{"compound": "the reaction CoH(PF3)2* → Co(PF3)2* + H* on Co/Si-terminated CoSi(100)", "method": "harmonic transition-state theory on rev-vdW-DF2", "remark": "this method missed its lab check on barriers", "log10(k_f/s⁻¹) at 200 °C": 8.9, "log10(k_f/s⁻¹) at 300 °C": 9.7, "log10(k_f/s⁻¹) at 400 °C": 10.3}
{"compound": "reaction SiOCH(CH3)2* → CH3CH(CH3)O* + Si* on Si-terminated C54-TiSi2(111)", "method": "harmonic transition-state theory on RPBE//rev-vdW-DF2", "log10(k_f/s⁻¹) at 200 °C": 3.0, "log10(k_f/s⁻¹) at 300 °C": 4.7, "log10(k_f/s⁻¹) at 400 °C": 5.8}
{"compound": "decomposition SiFCH3* → SiCH3* + F* over Ni-terminated δ-Ni2Si(100), indexed with b < a < c", "method": "harmonic transition-state theory on rev-vdW-DF2", "remark": "this method missed its lab check on barriers", "log10(k_f/s⁻¹) at 200 °C": 4.6, "log10(k_f/s⁻¹) at 300 °C": 6.1, "log10(k_f/s⁻¹) at 400 °C": 7.2, "log10 of the backward rate constant in site⁻¹ s⁻¹ at 300 °C and unit coverages": 8.5}
{"compound": "the reaction MoCp(CO)2* → MoCp(CO)* + CO* on Mo(321)", "method": "harmonic transition-state theory on RPBE//rev-vdW-DF2", "remark": "the saddle has no imaginary mode on a rigid slab", "log10(k_f/s⁻¹) at 200 °C": 10.6, "log10(k_f/s⁻¹) at 300 °C": 11.0, "log10(k_f/s⁻¹) at 400 °C": 11.2, "log10 of the backward rate constant in site⁻¹ s⁻¹ at 300 °C and unit coverages": 6.1}
{"compound": "adsorbed Si2H6 + adsorbed Br → adsorbed SiH3SiH2 + adsorbed HBr on Si-terminated NbSi2(10-12)", "method": "harmonic transition-state theory on r²SCAN+rVV10//rev-vdW-DF2", "remark": "the same calculation in rev-vdW-DF2 missed its lab check on barriers", "log10 of the forward rate constant in s⁻¹ at 200 °C, per site at unit coverages": -3.5, "log10 of the forward rate constant in s⁻¹ at 300 °C, per site at unit coverages": -0.5, "log10 of the forward rate constant in s⁻¹ at 400 °C, per site at unit coverages": 1.7, "log10 of the backward rate constant in site⁻¹ s⁻¹ at 300 °C and unit coverages": 5.6}
{"compound": "reaction Al(C2H5)2(Cp)* → Al(C2H5)2* + (Cp)* on Al-terminated RuAl(100)", "method": "harmonic transition-state theory on rev-vdW-DF2", "remark": "this method missed its lab check on barriers", "log10(k_f/s⁻¹) at 200 °C": 8.5, "log10(k_f/s⁻¹) at 300 °C": 9.4, "log10(k_f/s⁻¹) at 400 °C": 10.0, "log10 of the backward rate constant in site⁻¹ s⁻¹ at 300 °C and unit coverages": 9.3, "log10 of the reactive uptake coefficient per gas-surface collision at T = 300 °C": 0.0}
{"compound": "CH3CH(CH3)CH3(a) → CH3CH(CH2)CH3(a) + H(a) on the Al-terminated (001) face of θ-CuAl2", "method": "harmonic transition-state theory on RPBE//rev-vdW-DF2", "remark": "the reactant is unbound in this method, so this means little", "log10(k_f/s⁻¹) at 200 °C": -3.9, "log10(k_f/s⁻¹) at 300 °C": -1.1, "log10(k_f/s⁻¹) at 400 °C": 0.9}
{"compound": "the reaction cyclo[C(CH)CCHCHCH]* → cyclo[C(CH)CCCHCH]* + H* on Si-terminated PtSi(011) (axes b < a < c)", "method": "harmonic transition-state theory on RPBE//rev-vdW-DF2", "log10(k_f/s⁻¹) at 200 °C": -13.9, "log10(k_f/s⁻¹) at 300 °C": -9.3, "log10(k_f/s⁻¹) at 400 °C": -6.0, "log10 of the backward rate constant in site⁻¹ s⁻¹ at 300 °C and unit coverages": -0.9}
{"compound": "SiHI(a) → SiI(a) + H(a) on the Si-terminated (110) face of Mo3Si", "method": "harmonic transition-state theory on rev-vdW-DF2", "remark": "this method missed its lab check on barriers", "log10(k_f/s⁻¹) at 200 °C": 10.1, "log10(k_f/s⁻¹) at 300 °C": 10.6, "log10(k_f/s⁻¹) at 400 °C": 11.0}
{"compound": "CCHCHCHCCHO* → CCHCHCHC* + HCO* on Ir(211)", "method": "harmonic transition-state theory on RPBE//rev-vdW-DF2", "log10(k_f/s⁻¹) at 200 °C": 11.8, "log10(k_f/s⁻¹) at 300 °C": 12.1, "log10(k_f/s⁻¹) at 400 °C": 12.4, "log10 of the backward rate constant in site⁻¹ s⁻¹ at 300 °C and unit coverages": 5.3}
{"compound": "CCHCH2CCCHCHC* → CCHCH2CC* + CHCHC* on Ru(0001)", "method": "harmonic transition-state theory on optB88-vdW//rev-vdW-DF2", "remark": "the same calculation in rev-vdW-DF2 missed its lab check on barriers", "log10(k_f/s⁻¹) at 200 °C": 1.0, "log10(k_f/s⁻¹) at 300 °C": 3.2, "log10(k_f/s⁻¹) at 400 °C": 4.7, "log10 of the backward rate constant in site⁻¹ s⁻¹ at 300 °C and unit coverages": 3.8}
{"compound": "Ni(CH2CHCH2)* → Ni(CH2CHCH)* + H* on Al-precovered Al/Ni-terminated NiAl(110) (12.8 Al/nm²)", "system": "0.94 nm² cell", "method": "harmonic transition-state theory on r²SCAN+rVV10//rev-vdW-DF2", "remark": "the same calculation in rev-vdW-DF2 missed its lab check on clean surfaces' barriers; the barrier may be too high, as the path starts above the reactants' lowest state; the surface itself rearranges; the barrier may be too low, as DFT didn't follow the whole path", "log10(k_f/s⁻¹) at 200 °C": -6.3, "log10(k_f/s⁻¹) at 300 °C": -3.2, "log10(k_f/s⁻¹) at 400 °C": -1.0, "log10 of the backward rate constant in site⁻¹ s⁻¹ at 300 °C and unit coverages": 2.3}
{"compound": "the reaction CH2C(NH2)NH2* → CH2C(NH)NH2* + H* on Ni/Si-terminated NiSi(111)", "method": "harmonic transition-state theory on rev-vdW-DF2", "remark": "this method missed its lab check on barriers; the surface itself rearranges", "log10(k_f/s⁻¹) at 200 °C": 7.0, "log10(k_f/s⁻¹) at 300 °C": 8.0, "log10(k_f/s⁻¹) at 400 °C": 8.7, "log10 of the backward rate constant in site⁻¹ s⁻¹ at 300 °C and unit coverages": 2.6, "log10 of the reactive uptake coefficient per gas-surface collision at T = 300 °C": 0.0}
{"compound": "the reaction Al(N(CH3)2)2(Me-amd)* → Al(N(CH3)2)(Me-amd)* + N(CH3)2* on Al/Rh-terminated RhAl(110)", "system": "Me-amd: N,N'-dimethylacetamidinate", "method": "harmonic transition-state theory on optB88-vdW//rev-vdW-DF2", "remark": "the same calculation in rev-vdW-DF2 missed its lab check on barriers; the barrier may be far too high, as the path may not begin at the reactant's lowest pose", "log10(k_f/s⁻¹) at 200 °C": 4.4, "log10(k_f/s⁻¹) at 300 °C": 6.1, "log10(k_f/s⁻¹) at 400 °C": 7.3, "log10 of the backward rate constant in site⁻¹ s⁻¹ at 300 °C and unit coverages": 1.7, "log10 of the reactive uptake coefficient per gas-surface collision at T = 300 °C": 0.0}
{"compound": "NH3(ads) → NH2(ads) + H(ads) on Si-terminated IrSi(011) (axes b < a < c)", "method": "harmonic transition-state theory on RPBE//rev-vdW-DF2", "log10(k_f/s⁻¹) at 200 °C": 5.7, "log10(k_f/s⁻¹) at 300 °C": 6.9, "log10(k_f/s⁻¹) at 400 °C": 7.7, "log10 of the backward rate constant in site⁻¹ s⁻¹ at 300 °C and unit coverages": 5.6, "log10 of the reactive uptake coefficient per gas-surface collision at T = 300 °C": -2.2}
{"compound": "reaction cyclo[CH2CH2CH2CH2CH]* → cyclo[CH2CH2CH2CHCH]* + H* on Al-terminated γ-TiAl(110)", "method": "harmonic transition-state theory on r²SCAN+rVV10//rev-vdW-DF2", "remark": "the same calculation in rev-vdW-DF2 missed its lab check on barriers; the slab's lower magnetic state isn't used", "log10(k_f/s⁻¹) at 200 °C": 5.3, "log10(k_f/s⁻¹) at 300 °C": 6.6, "log10(k_f/s⁻¹) at 400 °C": 7.5, "log10 of the backward rate constant in site⁻¹ s⁻¹ at 300 °C and unit coverages": 3.2}